Calculated properties

HSE06 run on Ru2W3C2N3 (space group P-6m2) finished: theoretical electronic band gap = 0.00 eV
SevenNet-0 (machine-learned potential) run on Ga2BiAsO8 (space group Cmmm) finished: minimum optical phonon frequency ω_min at the Γ point (imaginary modes negative) = 87.88 1/cm
MACE-MPA-0 (machine-learned potential) run on Ta2Si (space group I4/mcm), +2.4% [100] uniaxial strain finished: minimum optical phonon frequency ω_min at the Γ point (imaginary modes negative) = 82.97 1/cm
r²SCAN run on Pb6CdSe7 (space group I4/mmm) (remark: without LO-TO splitting) finished: highest Γ-point phonon frequency = 181 1/cm
r²SCAN run on HfAu (space group P4/mmm) finished: volume = 19.1 A^3/atom
GGA-PBEsol run on YNiGe2 (space group R-3m) finished: volume = 17.2 A^3/atom
GGA-PBEsol run on Ag3TaSe4 (space group P-43m) finished: electron band mass = 0.45 m_0
rev-vdW-DF2 run on TaNiCu2 (space group P4/mmm) finished: volume = 13.0 A^3/atom